[HSE] AuKCl₂ (space group P6₃/mmc): E_form = -1.22 eV atom⁻¹
[vdW-DF3-opt1] hcp Al (space group P6₃/mmc), uniaxial ε_[0001] = +1.6%, ε_⊥ = 0: electronic DOS in a window of about ±0.2 eV centered on the Fermi energy = 0.415 states/eV per atom, mean Fermi velocity ⟨v_F⟩ = 15.46 10⁵ m/s, uniaxial normal stress (compression negative) = 1.338 GPa